{"compound": "c-BN", "system": "Znᵢ, +2 charge state, 1 × 10²⁰ defects per cm³, excluding phonon scattering by free carriers", "method": "HSE06 (partly with r2SCAN force constants) + T-matrix and Boltzmann transport", "remark": "the same calculation in r2SCAN missed its lab check on dopants that give free carriers; the defect's scattering is probably a little low; from a small supercell, whose images affect the defect strongly", "reduction of the lattice thermal conductivity at 300 K [%]": 70, "added thermal resistivity at 300 K [m K/kW]": 2.6}
{"compound": "gas-phase dissociation 2-C5F8 → CF3CCCF2CF2 + F", "system": "parent molecule: octafluoro-2-pentyne", "method": "PBE0-D3(BJ)//ωB97X-D3(BJ)", "remark": "not checked against measurements", "bond dissociation energy at 0 K [eV]": 5.13}
{"compound": "CuAl", "space_group": "C2/m", "system": "Ru on Cu's site, the 2a Cu site, cell with β = 125°", "method": "r2SCAN + defect scattering theory", "remark": "not checked against measurements", "residual resistivity in the dilute limit (averaged over directions) [μΩ cm per at.%]": 11.6, "residual resistivity in the dilute limit (along a) [μΩ cm per at.%]": 17.8, "residual resistivity in the dilute limit (along b) [μΩ cm per at.%]": 7.43, "residual resistivity in the dilute limit (along c) [μΩ cm per at.%]": 10.6}
{"compound": "bare (110) face of molybdenum", "system": "reaction [C6H5N]H* + MoCl5 → [C6H5N]MoCl4* + HCl at a full inhibitor layer of aniline (bound by aniline → C6H6N* + ½ H2; 2.6 per nm²), 10 Pa gas pressure, 1.54 nm² cell", "method": "transition-state theory on optB88-vdW//r2SCAN+rVV10", "remark": "not checked against measurements; each molecule is taken to wait as the bound ion; the adsorbed precursor is ionized, so this holds only at about one per cell; with estimated vibrations", "Arrhenius activation energy of the reaction from the adsorbed state (400 °C) [eV]": 1.49, "log10 of the rate constant of the reaction from the adsorbed state in s⁻¹ (400 °C)": 0.9}
{"compound": "junction of two fcc Rh(111) electrodes with 7.1 O atoms per nm² between them", "system": "layers listed bottom to top, parallel close-packed rows, the two electrodes aligned", "method": "r2SCAN", "remark": "an idealized interface; a lower structure may exist", "net Bader charge per area of the O [e/nm²]": -5.6}
{"compound": "InGaZnO₄", "space_group": "P2/m, no. 10", "system": "Sn_Ga-Fᵢ complex, Ga and Zn ordered in rows, charge +1, spin 1/2, about Cs symmetry, nucleus: F with 2 Zn at 1.95 Å and 1 Sn at 2.07 Å, part of the defect, 2.29 Å from the atom with the most spin", "method": "DD-PBE0 on HSE06 geometries", "isotropic ¹⁹F hyperfine coupling a [MHz]": 103, "axial ¹⁹F hyperfine coupling b (A∥ = a + 2b) [MHz]": 44.0, "net spin on the atom (in its Voronoi cell) [electrons]": 0.021}
{"compound": "ZrN", "space_group": "Fm3̄m, no. 225", "system": "W diffusion via vacancies, occupying the Zr lattice site, associated with a missing Zr atom", "method": "r2SCAN", "remark": "this method missed its lab check", "activation energy of diffusion at a fixed vacancy concentration [eV]": 3.65}
{"compound": "elementary step PtF₅* → PtF₄* + F* on the Si-terminated (011) surface of PtSi (axes b < a < c)", "method": "RPBE//rev-vdW-DF2", "remark": "this method puts whole depositions too far uphill", "reaction energy (each species adsorbed separately) [eV]": -3.06}
{"compound": "MoO₂Cl* on the Si-terminated hexagonal MoSi₂(101̄1) surface", "method": "rev-vdW-DF2", "zero-point energy change on adsorption [eV]": 0.04, "net Bader charge on the adsorbate [e]": -1.77, "work function change on adsorption (one adsorbate per 1.07 nm²) [eV]": 0.15, "highest harmonic wavenumber of the adsorbate [cm-1]": 622}
{"compound": "CaPtAl", "space_group": "Pnma", "system": "r2SCAN structure, axes b < a < c", "method": "HSE06 + Boltzmann transport with a constant mean free path", "remark": "not checked against measurements", "transverse orbital magnetoresistance Δρ/ρ (averaged over three axes, with field times mean free path at 100 T nm) [%]": 3.2, "transverse orbital magnetoresistance Δρ/ρ (averaged over three axes, with field times mean free path at 1000 T nm) [%]": 74, "longitudinal orbital magnetoresistance Δρ/ρ (averaged over three axes, with field times mean free path at 100 T nm) [%]": 1.7, "longitudinal orbital magnetoresistance Δρ/ρ (averaged over three axes, with field times mean free path at 1000 T nm) [%]": 31}
{"compound": "dried amorphous SiO2, with strained, exposed Si and 1.4 free OH per nm²", "system": "C atom (in C3H9HfO3; bonded to 3 H and O; C-O 1.45 Å) of reacted Hf(OMe)4 (split into C3H9HfO3 (on O and Si) and CH3O (on Si)), coverage 0.69 per nm²", "method": "r2SCAN ΔSCF on r2SCAN+rVV10 geometries", "remark": "not checked against measurements; one small patch, and a learned potential made the glass; the surface is metastable, as it has a lower form; other products may be lower", "core-level C 1s binding-energy shift (relative to C bonded to 3 H and O in gaseous Hf(OMe)4) [eV]": 0.81, "initial-state part of the C 1s shift (relative to C bonded to 3 H and O in gaseous Hf(OMe)4) [eV]": 1.44, "final-state (screening) part of the C 1s shift (relative to C bonded to 3 H and O in gaseous Hf(OMe)4) [eV]": -0.63}
{"compound": "reaction TaCl₅(C₂H₄)(g) + e⁻ → TaCl₄(C₂H₄)⁺(g) + Cl(g) + 2e⁻", "method": "B2GP-PLYP-D3(BJ)//ωB97X-D3(BJ)", "remark": "not checked against measurements", "thermochemical threshold energy at 0 K [eV]": 10.57}
{"compound": "HF adsorbed on Al-terminated θ-CuAl2(001) precovered with 10.9 F per nm²", "system": "1.46 nm² cell", "method": "RPBE//rev-vdW-DF2", "remark": "the same calculation in rev-vdW-DF2 missed its lab check on clean surfaces; the surface itself rearranges; the layer rearranges into a lower form than its reference; the layer has a lower arrangement that the search missed; the search may have missed a lower arrangement of the layer; may include a further rebuilding of the surface", "adsorption energy (negative if bound) [eV]": -0.48}
{"compound": "zinc blende AlN doped with 8.33% Cr on the cation sites", "system": "zero external stress, random alloy modelled by one Al₄₄Cr₄N₄₈ SQS", "method": "r2SCAN+rVV10", "mean Bader charge of Al [e]": 2.49, "mean Bader charge of Cr [e]": 1.54, "mean Bader charge of N [e]": -2.41}
{"compound": "Si(100)-(2×1):H,NH₂ with one of each on every dimer and all NH₂ along the same edge of the row", "system": "surface N atom (bonded to 2 H and Si, and to B of the adsorbate; donating an H bond to N; 0.1 Å above the adsorbate-free surface's top heavy atom) beside intact adsorbed BCl3, 0.85 nm⁻² coverage", "method": "r2SCAN+rVV10", "shortest bond length N-H [Å]": 1.02, "longest bond length N-H [Å]": 1.04, "bond length N-Si [Å]": 1.89, "bond length N-B (to the adsorbate) [Å]": 1.58, "hydrogen-bond length from H to its acceptor (donated to N) [Å]": 2.26}
{"compound": "gaseous CoI", "system": "name: cobalt monoiodide", "method": "ωB97M-V//ωB97X-D3(BJ)", "Co 3d share of the orbital emptied by vertical ionization [%]": 79, "Co 4s share of the orbital emptied by vertical ionization [%]": 17, "root-mean-square radius of the orbital emptied by vertical ionization [Å]": 1.1}
{"compound": "bare (110) face of tungsten", "system": "reaction Si2Cl6 → Si(SiCl3)Cl2* + Cl* at a full inhibitor layer of (dimethylamino)trimethylsilane (bound by SiMe3(NMe2) → SiC5H14N* + ½ H2; 2.0 per nm²), less one molecule per cell,, 1.48 nm² of surface per supercell", "method": "r2SCAN+rVV10", "remark": "not checked against measurements; other bonds change too", "reaction energy (from the separated reactants to the adsorbed products) [eV]": -6.40}
{"compound": "a shorted capacitor of wurtzite Al0.75Sc0.25N (0001) between N-ended TaN(111) electrodes", "system": "8 cation planes thick, ordered alloy with zigzag chains of the rarer cation, rock-salt TaN strained to fit the film, abrupt single-domain model", "method": "r2SCAN+rVV10", "remark": "not checked against measurements", "mean out-of-plane polar cation-anion offset in the bulk [Å]": 0.55}
{"compound": "reaction [Pb(H₂O)₆]²⁺ + SO₄²⁻ ⇌ [Pb(SO₄)(H₂O)₃] + 3 H₂O in aqueous solution", "system": "ligand, in any protonation state: sulfate", "method": "DLPNO-CCSD(T)/CBS//B3LYP-D4 plus ωB97M-V/SMD solvation with no outer waters", "remark": "the same calculation in ωB97M-V/SMD missed its lab check; the method's mean absolute error on like measurements is 9.5 log units", "log10 of the binding constant at 25 °C": 13.0}
{"compound": "amorphous In-Ga-O with In:Ga = 2:1", "system": "O atom (bonded to 2 In and 1 Ga at 1.85 to 2.15 Å) (the lower in coupling of 2 such), quenched sample no. 2, free of defects", "method": "LAK on r2SCAN geometries", "remark": "such values missed their lab check; a learned potential made the glass", "quadrupole coupling C_Q of ¹⁷O [MHz]": 4.10}
{"compound": "vacant O site near the boundary between non-crystalline HfO₂ and non-crystalline In₂O₃", "system": "within non-crystalline In₂O₃, 2.4 Å from interface no. 1", "method": "HISS", "remark": "one site in one model; shallow levels aren't counted; a lower structure may be missing", "stable charge across the gap of amorphous In2O3 [e]": 2}
{"compound": "clean GaAs(110) surface with an adsorbed Co_3 cluster", "system": "lowest-energy configuration found, surface reaction allowed", "method": "rev-vdW-DF2", "remark": "the same calculation in r2SCAN+rVV10 missed its lab check; an atom lies within the surface; it reacts with the surface, and a lower structure may well be missing; its magnetic state differs between methods", "binding energy per atom against isolated adatoms (positive if bound) [eV]": 0.63, "energy per atom relative to the bulk metal [eV]": 1.18, "binding energy per atom against free atoms (positive if bound) [eV]": 3.99}
{"compound": "a-HfO₂ (6.7 OH/nm²)", "system": "reaction HfCl4 → HfCl3* + Cl* at a full inhibitor layer of hexanethiol (bound by HexSH + OH* → C6H13S* + H2O; 4.2 per nm²), less one molecule per cell,, 1.19 nm² of surface per supercell", "method": "HSE06-D3(BJ)//r2SCAN+rVV10", "remark": "not checked against measurements; one patch of a glass that a learned potential made", "reaction energy (from the separated reactants to the adsorbed products) [eV]": -1.54}
{"compound": "one Bi atom on free-standing monolayer 1H-TaS2 with O in place of one S of the upper face", "system": "where it lands from above", "method": "rev-vdW-DF2", "remark": "the same calculation in r2SCAN+rVV10 missed its lab check", "height above the sheet's mid-plane [Å]": 2.90}